crystal  case  theory  remark  result
WSi2(112) surface reaction SiH3CH3* → SiH2CH3* + H* (tetragonal structure, Si-terminated slab, 14.5 at./nm² of preadsorbed Si)  surface cell area 1.24 nm²  r2SCAN+rVV10//rev-vdW-DF2  the same calculation in rev-vdW-DF2 missed its lab check on clean surfaces' barriers; the surface itself rearranges; the layer rearranges into a lower form than its reference; an adsorbed state may be short-lived; the search may have missed a lower arrangement of the layer  E_a from the adsorbed reactant 0.42 eV
H-elimination step cyclo[CCH2CHCHCCHCHCH]* → cyclo[CCHCHCHCCHCHCH]* + H* on an Rh(100) slab  -  optB88-vdW//rev-vdW-DF2  the same calculation in rev-vdW-DF2 missed its lab check  E_a from the adsorbed reactant 0.59 eV
splitting of Ta((CH3)3CNH2)(NH) into Ta(NH) and (CH3)3CNH2 (all species adsorbed) on nitrogen-terminated epsilon-TaN(10-11)  -  r2SCAN+rVV10//rev-vdW-DF2  the same calculation in rev-vdW-DF2 missed its lab check  E_a from the adsorbed reactant 1.32 eV
elementary step Al(CH3)3* → Al(CH3)2* + CH3* on Mo(110) at an O precoverage of 6.2 nm⁻²  surface cell area 1.12 nm²  optB88-vdW//rev-vdW-DF2  the same calculation in rev-vdW-DF2 missed its lab check on clean surfaces' barriers; an adsorbed state may be short-lived  E_a from the adsorbed reactant 0.05 eV
*Mo(NH3)(CO)6 → *Mo(CO)6 + *NH3 on β-Mo2N(001) (Mo/N-terminated)  -  optB88-vdW//rev-vdW-DF2  the same calculation in rev-vdW-DF2 missed its lab check; only an estimate, as no saddle converged  E_a from the adsorbed reactant 0.60 eV
SiH2Cl2(ad) → SiH2Cl(ad) + Cl(ad) on Co/Si-terminated CoSi(100) precovered with CH2CHCH2 at 3.4 × 10¹⁴ cm⁻²  surface cell area 1.17 nm²  optB88-vdW//rev-vdW-DF2  the same calculation in rev-vdW-DF2 missed its lab check on clean surfaces' barriers; the layer rearranges into a higher form than its reference, and a lower one may exist; an adsorbed state may be short-lived; it may split as it lands; the saddle has no imaginary mode on a rigid slab  E_a from the adsorbed reactant 0.41 eV
the reaction cyclo[CH2CH2CH2CH2CH2]* → cyclo[CH2CH2CH2CH2CH]* + H* on Co/Si-terminated CoSi2(110)  -  r2SCAN+rVV10//rev-vdW-DF2  the same calculation in rev-vdW-DF2 missed its lab check  E_a from the adsorbed reactant 1.03 eV; apparent activation energy relative to the gas-phase reactant 0.43 eV
the reaction Al(N(CH3)2)(C2H5)2* → Al(C2H5)2* + N(CH3)2* on Al-terminated D023-ZrAl3(110)  -  RPBE//rev-vdW-DF2  a stray imaginary mode, so a lower structure may lie near; a reactant or product has no intact minimum; further bonds break past the saddle  E_a from the adsorbed reactant 0.49 eV; apparent activation energy relative to the gas-phase reactant -0.13 eV
decomposition of adsorbed Al(CH3CH(CH2)CH3)2(Me-amd) to adsorbed Al(CH3CH(CH2)CH3)(Me-amd) and CH3CH(CH2)CH3 on the (110) surface of RuAl terminated by aluminum and ruthenium  Me-amd: N,N'-dimethylacetamidinate  RPBE//rev-vdW-DF2  the reactant is unbound in this method, so this means little  E_a from the adsorbed reactant 0.51 eV
dissociation of SiH4* into SiH3* and H* on the Si-terminated HfSi(210) surface (lattice parameters b < c < a)  -  optB88-vdW//rev-vdW-DF2  the same calculation in rev-vdW-DF2 missed its lab check  E_a from the adsorbed reactant 0.22 eV; apparent activation energy relative to the gas-phase reactant -0.92 eV
CCCHCHCO(ads) → CHCHCC(ads) + CO(ads) on Ir(100)  -  rev-vdW-DF2  this method missed its lab check  E_a from the adsorbed reactant 0.36 eV
the reaction SiF(CH3)2* → Si(CH3)2* + F* on Pt(111)  -  rev-vdW-DF2  this method missed its lab check  E_a from the adsorbed reactant 1.53 eV
the reaction CH3Cl* → CH3* + Cl* on Cu(111)  -  optB88-vdW//rev-vdW-DF2  the same calculation in rev-vdW-DF2 missed its lab check  E_a from the adsorbed reactant 0.78 eV; apparent activation energy relative to the gas-phase reactant 0.41 eV
the reaction SiH4* → SiH3* + H* on Si-terminated NbSi2(10-12) precovered with 16.3 F per nm²  1.53 nm² cell  rev-vdW-DF2  this method missed its lab check on clean surfaces' barriers; the surface itself rearranges; it may split as it lands; the layer has a lower arrangement that the search missed; the layer rearranges into a higher form than its reference, and a lower one may exist; may include a further rebuilding of the surface  E_a from the adsorbed reactant 1.58 eV
decomposition of Rh(CH2CHCH2)(CO)2* to Rh(CO)2* + CH2CHCH2* on the (110) face of RhAl terminated by both aluminum and rhodium and carrying 15.8 Al adatoms per square nanometer  surface cell area 1.01 nm²  r2SCAN+rVV10//rev-vdW-DF2  the same calculation in rev-vdW-DF2 missed its lab check on clean surfaces' barriers; the surface itself rearranges; DFT didn't follow the whole path; the saddle is mainly another motion than the bond's breaking  E_a from the adsorbed reactant 0.10 eV; apparent activation energy relative to the gas-phase reactant -1.81 eV
CH2CHCHCCH2(ads) → CH2CCHCCH2(ads) + H(ads) on Al/Cu-terminated η2-CuAl(001) in the b < c < a axis setting  -  RPBE//rev-vdW-DF2  -  E_a from the adsorbed reactant 1.55 eV; apparent activation energy relative to the gas-phase reactant 0.16 eV